Computed values

Co3Ni2Si5 (space group P4/mmm) by LDA+SOC -> density of states within about 0.2 eV of the Fermi energy 0.650 states/eV per atom, maximum local spin moment 0.381 Bohr magnetons, maximum on-site orbital magnetic moment (absolute value) 0.013 Bohr magnetons
tetragonal MnCo2Al (space group P4_2/mmc) by r2SCAN -> spin polarization ratio near the Fermi energy 33.83 %, maximum local spin moment 3.114 Bohr magnetons, energy per atom referenced to the Fm-3m atomic arrangement 45.31 meV atom⁻¹
YSi3 (space group I4/mmm) by HSE06 -> density of states within about 0.4 eV of the Fermi energy 0.306 states/eV per atom, Voigt–Reuss–Hill shear modulus 55.40 GPa, isotropic Young's modulus in the Voigt–Reuss–Hill (VRH) scheme 139.2 GPa, C11 164.7 GPa, C12 57.38 GPa, C13 57.50 GPa
monoclinic Ni2Fe (space group P2/m), shear strain of +5.4% between the [010] and [001] directions by WC -> density of states within about 0.2 eV of the Fermi energy 0.893 states/eV per atom, spin polarization ratio near the Fermi energy -64.50 %, maximum local spin moment 2.689 Bohr magnetons